First-principles data

Task: estimate the PBEsol on HSE06 geometries result for a substitutional Cl atom in diamond (C) (charge +2, spin 1/2, about C3v symmetry, nucleus: C with 4 C at 1.54 to 1.55 Å, 2.54 Å from the atom with the most spin, mean of 6 alike).
Answer: isotropic HFCC for ¹³C 5.00 MHz, axial component b of the carbon-13 hyperfine tensor (A∥ = a + 2b) 0.94 MHz and Voronoi atomic spin population ρ 0.006 electrons

Task: estimate the PBEsol on HSE06 geometries result for As on Si's site next to a vacancy of Si in 4H-SiC (space group P63mc) (4H polytype, charge -2, spin 1/2, on the quasi-cubic site of Si and the quasi-cubic site of Si, about C1 symmetry, nucleus: C with 4 Si at 1.87 to 1.91 Å, 2.92 Å from the atom with the most spin).
Answer: isotropic HFCC for ¹³C 13.7 MHz, axial component b of the carbon-13 hyperfine tensor (A∥ = a + 2b) 3.10 MHz and Voronoi atomic spin population ρ 0.030 electrons